DFT-r2SCAN run on Hf3O3N2 (Cm, No. 8) (remark: signs depend on the cell's orientation) finished: piezo coefficient d11 = -0.2 pC/N, piezo coefficient d12 = -0.9 pC/N, piezo coefficient d13 = 0.2 pC/N, piezo coefficient d15 = 0.1 pC/N, piezo coefficient d24 = -0.8 pC/N, piezo coefficient d26 = -3.5 pC/N
DFT-r2SCAN run on SnCr2Ag2S6 (C2/m, No. 12) finished: high-frequency edge of the phonon DOS = 402 cm⁻¹, frequency of the highest longitudinal optical (LO) mode at the Γ point = 402 cm⁻¹, average phonon frequency = 217 cm⁻¹, Debye temperature Θ_D based on the mean phonon frequency ⟨ω⟩ = 417 K, largest phonon band gap = 8 cm⁻¹, zero-point vibrational energy = 40.4 meV/atom
r2SCAN+U run on CoFeF4 (P21/c), at 300 K finished: median mean free path of heat-carrying phonons = 18 nm, median speed of heat-carrying phonons = 2.9 km/s, median relaxation time of heat-carrying phonons = 5.3 ps
DFT-r2SCAN run on Cs2Mo3O12Se (P63, No. 173), for T = 300 K finished: 50% thermal conductivity accumulation frequency at 100 nm grain size = 69 cm⁻¹, 90% thermal conductivity accumulation frequency at 100 nm grain size = 283 cm⁻¹
r2SCAN+rVV10 run on Zn4MnTe4Se (I-4), at 300 K finished: median mean free path of heat-carrying phonons = 210 nm, median speed of heat-carrying phonons = 2.1 km/s, median relaxation time of heat-carrying phonons = 93 ps
HSE06 + spin-orbit coupling run on HfMg6S8 (Fm-3m, No. 225), free holes finished: peak thermoelectric power factor per relaxation time at 300 K for a thermopower magnitude of 100 μV/K or more = 13 ×10¹⁰ W/(m K² s)
r2SCAN+U run on InMnMgO4 (P4122, No. 91), for T = 600 K finished: single-grain lattice thermal conductivity κ_l (a axis, 100 nm grain) = 5.2 W/m·K, lattice contribution to the thermal conductivity along b within one grain of size 100 nm = 5.2 W/m·K, c-axis lattice thermal conductivity of a single 100 nm grain = 3.8 W/m·K
DFT-r2SCAN run on Ag2ZnSiS4 (Pc) finished: electron–LO-phonon coupling constant α_e = 0.540, polaron binding energy for electrons = 19 meV, electron polaron effective mass = 0.25 m₀, dimensionless Fröhlich hole–phonon coupling constant = 1.10, stabilisation energy of the hole polaron = 39 meV, polaronic hole mass = 1.1 m₀
DFT-r2SCAN run on PdRuHf2Sb2 (I-42d, No. 122) finished: max. thickness-shear k² = 0.6 %, maximum effective transverse piezoelectric coefficient e_31,f = 0.34 C/m², (e_31,f²/ε)_max = 0.56 GPa
r2SCAN+rVV10 run on Bi2Ba4O (I4mm, No. 107) finished: single-axis rms displacement u_rms (Ba, 298 K) = 0.120 Å, single-axis rms displacement u_rms (Bi, 298 K) = 0.111 Å, single-axis rms displacement u_rms (O, 298 K) = 0.121 Å
HSE06 + spin-orbit coupling run on trirutile Al2TeO6, conduction electrons finished: S at carrier concentration 1e+18 cm⁻³ and T = 600 K = -481 uV/K, S at carrier concentration 1e+19 cm⁻³ and T = 600 K = -286 uV/K, S at carrier concentration 1e+20 cm⁻³ and T = 600 K = -116 uV/K
DFT-r2SCAN run on ZnPdSr (Pnma, No. 62) finished: maximum phonon energy = 21 meV